Computed values

compound & case & method & remark & r(Ru–N) for the bond formed, product structure [Å] \\
\hline
OH- and NH-terminated β-Si$_3$N$_4$(0001) (6.0 OH/nm², 6.0 NH/nm²) & reaction N-H* + RuCp2 → N-Ru(C5H5)* + CpH (RuCp2 = bis(cyclopentadienyl)ruthenium), slab cell with a surface area of 1.50 nm² & r2SCAN+rVV10 & a structure isn't fully relaxed; the slab has a lower form & 2.27 \\